First-principles data

[LAK on r2SCAN geometries] amorphous InGaZnO4 (cooled at 270 K/ps), O atom (bonded to 1 In, 1 Ga and 1 Zn at 1.83 to 2.09 Å), defect-free, quenched sample 8 (remark: such values missed their lab check; a learned potential made the glass): ¹⁷O C_Q = 4.74 MHz